When the third transition state in the aqueous cleavage of the In-O bond of [In(OH)3-OSi(OH)3]⁻ (a cluster model of a silicate of In) by HF2⁻ (3 further explicit waters, etchant at 1 mol/L, a path on which the metal first binds the new group; at this point: 2 H transfers) is calculated with B3LYP-D4/C-PCM (remark: continuum solvation is poor at so high a charge), the In(central)–O(leaving) bond length is 2.338 Å and the imag. freq. (abs. value) is 746 cm⁻¹.